First-principles data

crystal & symmetry & theory & theoretical band gap [eV] \\
\hline
SnVSSe3 & Pm & DFT-PBE & 0.00 \\